DFT results

Calculations on an isolated sheet of CuFeCl4 in C2/m, monoclinic (2 layers) with rev-vdW-DF2 yield a net magnetic moment μ of 0.83 μB per atom.
Calculations on LaMn2Ir2As12 in C2/m, monoclinic with HSE06 yield a net magnetic moment μ of 0.06 μB per atom.